Computed values

According to HSE06, the W_In–V_In pair in GaInO4Zn (space group #10) (cation-ordered cell, minimum-energy defect configuration for every charge state) (remark: not checked against measurements) has a lowest principal value of the elastic dipole (positive if it expands the crystal) (charge 0) of -6.8 eV, a middle principal value of the elastic dipole (positive if it expands the crystal) (charge 0) of -3.7 eV and a highest principal value of the elastic dipole (positive if it expands the crystal) (charge 0) of 6.6 eV.

According to HSE06, the C_Si–C_Si pair in α-quartz O2Si (charge +1, spin 1/2, about C1 symmetry, nucleus: O with 2 Si at 1.60 to 1.61 Å, 2.6 Å from the atom with the most spin) has a principal ¹⁷O hyperfine value (smallest in size) of -5.29 MHz, a principal ¹⁷O hyperfine value (middle in size) of -5.74 MHz, a principal ¹⁷O hyperfine value (largest in size) of -14.8 MHz and a core-polarization part of the isotropic ¹⁷O hyperfine coupling of 2.07 MHz.

At the r2SCAN+rVV10//rev-vdW-DF2 level, the reaction Mo(CO)3* → Mo(CO)2* + CO* on Mo(321) (remark: this method puts whole depositions too far uphill) shows a reaction energy (each species adsorbed separately) of -0.15 eV.

According to HISS, the Zr_Hf–V_O pair in monoclinic HfO2 (space group #14) (3-coordinate O site, mean O–Hf bond length 2.08 Å, spin-only moments 0 μB (charge +2) and 1 μB (charge +1)) (remark: the host also self-traps holes; such values missed their lab check) has an emission width at 0 K (hole capture at charge +1) of 0.54 eV.